DFT results

Within hybrid DFT (HSE06), near-interface Sn_In after H addition in a stack of amorphous Al<sub>2</sub>O<sub>3</sub> on (001)-oriented bixbyite In<sub>2</sub>O<sub>3</sub> (0.9 Å into the bixbyite In2O3 from interface 1) (remark: one site in one model; not checked against measurements) is found to have a binding energy (positive if bound) relative to a free H atom (Fermi level at the VBM of bixbyite In2O3) of 5.13 eV, a binding energy (positive if bound) relative to a free H atom (Fermi level at mid-gap of bixbyite In2O3) of 3.83 eV and a binding energy (positive if bound) relative to a free H atom (Fermi level at the CBM of bixbyite In2O3) of 2.53 eV.